r2SCAN+rVV10 run on hexagonal BaZrSe3 (space group P63/mmc) finished: mean net atomic charge of Ba from Bader analysis = 1.55 e, mean net atomic charge of Zr from Bader analysis = 1.98 e, mean net atomic charge of Se from Bader analysis = -1.18 e
r²SCAN run on VMnRh6 (space group #123) finished: mean net atomic charge of V from Bader analysis = 1.31 e, mean net atomic charge of Mn from Bader analysis = 0.90 e, mean net atomic charge of Rh from Bader analysis = -0.37 e